When a (10-11)-oriented surface of hexagonal Ca₅Pb₃ in P6₃/mcm (7.8 Å film) is calculated with HSE12s (remark: doubtful: it includes the strain energy of another functional's geometry), the surface formation energy is 0.66 J/m².
When a (010)-oriented surface of monoclinic Ba₃Zn₂P₄ in C2/m (4.3 Å film) is calculated with DFT-PBEsol, the surface formation energy is 0.72 J/m².
When a (10-10)-oriented surface of hexagonal MnSn in P6/mmm (16.9 Å film) is calculated with PET-OMat-S (machine-learned potential), the surface formation energy is 1.03 J/m².
When the (11-20) surface of NiPt in P3m1 (8.0 Å film) is calculated with DFT-r2SCAN, the surface formation energy is 2.17 J/m².
When a (001)-oriented surface of tetragonal CuIn₄ in P4/nbm (5.8 Å film) is calculated with SG4 (remark: doubtful: it includes the strain energy of another functional's geometry), the surface formation energy is 0.50 J/m².
We ran DFT-r2SCAN on the (110) surface of CrNi4 in I4/m (3.9 Å film) and found that its surface formation energy is 2.87 J/m².
We ran DFT-PBEsol on a (001)-oriented surface of tetragonal Nb₂W in I4/mmm (9.7 Å film) and found that its surface formation energy is 2.84 J/m².
When a (100)-oriented surface of tetragonal Lu₂Cu₂In in P4/mbm (3.6 Å film) is calculated with DFT-HSE06 (remark: doubtful: it includes the strain energy of another functional's geometry), the surface formation energy is 1.32 J/m².
When a (100)-oriented surface of stannite CuZn₂InS₄ (5.4 Å film) is calculated with DFT-PBEsol, the surface formation energy is 1.30 J/m².
We ran optB86b-vdW on a (101)-oriented surface of tetragonal CaZn₄Al₂ in I4/mmm (8.2 Å film) (remark: doubtful: it includes the strain energy of another functional's geometry) and found that its surface formation energy is 0.94 J/m².
We ran DFT-r2SCAN on a (100)-oriented surface of tetragonal Cu₈In in I4/mmm (3.9 Å film) and found that its surface formation energy is 1.69 J/m².
We ran DFT-r2SCAN on a (100)-oriented surface of ThCr2Si2-type GdIr₂Si₂ (6.1 Å film) (remark: not the ground state) and found that its surface formation energy is 2.18 J/m².
We ran DFT-PBEsol on a (100)-oriented surface of monoclinic YNiZn₃ in P2₁/m (12.1 Å film) and found that its surface formation energy is 1.14 J/m².
When a (110)-oriented surface of cubic TiW₃ in Fm-3m (4.4 Å film) is calculated with r2SCAN+SOC (remark: doubtful: it includes the strain energy of another functional's geometry), the surface formation energy is 3.05 J/m².
We ran DFT-PBEsol on a (100)-oriented surface of tetragonal Nb₆NiCu in I4/mmm (11.6 Å film) and found that its surface formation energy is 2.33 J/m².
We ran DFT (LDA) on a (110)-oriented surface of monoclinic Sc₄Te₄Se in C2/m (15.1 Å film) (remark: doubtful: it includes the strain energy of another functional's geometry) and found that its surface formation energy is 1.09 J/m².